crystal; space group; functional; result
monoclinic Na4CoPoO6; P2/c; r2SCAN+U; "energy above the convex hull 24 meV/atom; density 5.22 g/cc; ΔH_f (incl. SOC) -1.481 eV atom⁻¹"
triclinic Zn(AsF6)2 (zinc hexafluoroarsenate); P-1; r2SCAN+rVV10; "elastic stiffness C44 20.0 GPa; elastic stiffness C55 19.0 GPa; elastic stiffness C66 19.5 GPa; elastic stiffness C14 -4.3 GPa; elastic stiffness C15 -2.1 GPa; elastic stiffness C16 -1.4 GPa"